DFT results

Within DFT (r2SCAN), the O vacancy in alpha-alumina in No. 167 (lowest-energy configuration for each charge state) (remark: not checked against measurements) is found to have a (+/0) CTL above the VBM of 3.32 eV, a ∂(ε(+1/0) − E_VBM)/∂P of -12 meV/GPa and a pressure coefficient of EC − ε(+1/0) of 61 meV/GPa.
Within HSE06 on r²SCAN geometries, an In atom (bonded to 5 O; to 6 O without the defect; 2.17 Å from the defect) at an O vacancy (charge +2; the missing O was bonded to 2 In and 1 Zn; nearest metals In at 2.2 Å, Zn at 2.5 Å, Ga at 2.9 Å, In at 3.4 Å and Zn at 3.5 Å) in InGaZnO4 (amorphous, quench rate = 3 K/ps) (remark: such values missed their lab check, which had only other elements; a learned potential made the glass) is found to have an indium-115 quadrupolar coupling C_Q of -278 MHz.